With PET-MAD-S 1.6+D3(BJ) (machine-learned potential), we obtain for NbMg4SbAs6 [Cm] a formation energy of -0.36 eV per atom.

Calculations on Zr7HfN8O4 [Imm2] with MACE-MPA-0+D3(BJ) (machine-learned potential) yield a bulk modulus of 138 GPa.